First-principles data

At the r²SCAN+U level, KNiPO4 in Pna21 shows a compression modulus of 59 GPa.